Computed values

compound	case	method	remark	lower limit of the log10 uptake rate ratio (H-terminated SiGe to SiO2) at 150 °C	lower limit of the log10 uptake rate ratio (H-terminated SiGe to SiO2) at 250 °C	upper limit at 150 °C of the common logarithm of the rate of uptake on SiGe with H termination normalised to that on SiO2	upper limit at 250 °C of the common logarithm of the rate of uptake on SiGe with H termination normalised to that on SiO2
Si0.5Ge0.5(100)-(2×1), with one H on each dimer atom versus amorphous SiO2 with 4.1 OH per nm²	initial uptake of tricarbonyl(trimethylenemethane)ruthenium after the inhibitor (dimethylamino)trimethylsilane (100 Pa; a full layer wherever it stays), at 10 Pa precursor	transition-state theory on ωB97M-V//r2SCAN+rVV10 (no better than guessing on published processes)	r2SCAN+rVV10 missed its lab check on sticking probabilities; first steps on ideal surfaces, not a film's selectivity; one patch of a glass that a learned potential made; the limits are for a further step that takes 1 s or no time; the reference surface relaxed to a lower form; the slab has a lower form; this approach missed its lab check on selectivity; uptake on H-terminated SiGe is rough; uptake on SiO2 is rough	11.7	9.6	13.5	11.1